[SevenNet-l3i5 (machine-learned potential)] La2RuVO6 (lanthanum ruthenium vanadium oxide) [P4/mmm], P = 7.5 GPa: volume = 12.1 Å³ per atom
[GFN1-xTB (tight binding)] h-BN [P6_3/mmc], -4.5% biaxial strain parallel to (0001): energy relative to the unstrained cell = 144.9 meV/atom, mean in-plane stress, positive in tension = -62.60 GPa
[PBE] WP [P-6m2]: elastic constant C13 = 171.8 GPa, elastic constant C33 = 516.9 GPa, elastic constant C44 = 174.2 GPa
[PBE+D3(BJ)] Hf3TiS8 (hafnium titanium sulfide) [P2/m], +1.5% biaxial strain parallel to (001): volume = 21.2 Å³ per atom